Calculated properties

According to B2GP-PLYP-D3(BJ)//ωB97X-D3(BJ), the gas-phase dissociative ionization e⁻ + NiHF → NiF⁺ + H + 2 e⁻ (remark: not checked against measurements) has a 0 K thermochemical threshold energy of 11.96 eV.